With harmonic transition-state theory on RPBE//rev-vdW-DF2, we obtain for the reaction Ru(dmbd)(CO)3* + O* → Ru(CO)3* + CH3C(CH2)C(CH2)(CH3)O* on Ru(0001) precovered with 5.0 O per nm² (1.59 nm² cell, dmbd: 2,3-dimethylbutadiene) (remark: only an estimate, as no saddle converged; may be too fast, as any rise to the separated fragments isn't counted) a log10 of the forward rate constant in s⁻¹ (200 °C, per site at unit coverages) of -19.8, a log10 of the forward rate constant in s⁻¹ (300 °C, per site at unit coverages) of -13.5 and a log10 of the forward rate constant in s⁻¹ (400 °C, per site at unit coverages) of -9.1. Calculations on the dissociation of adsorbed IrI3 into adsorbed IrI2 and I on the Al/Ir-terminated IrAl(110) surface with harmonic transition-state theory on rev-vdW-DF2 (remark: this method missed its lab check on barriers) yield a log10 of the forward rate constant in s⁻¹ (200 °C) of 11.6, a log10 of the forward rate constant in s⁻¹ (300 °C) of 11.7, a log10 of the forward rate constant in s⁻¹ (400 °C) of 11.8 and a log10 of the backward rate constant in s⁻¹ (300 °C, per site at unit coverages) of 8.4.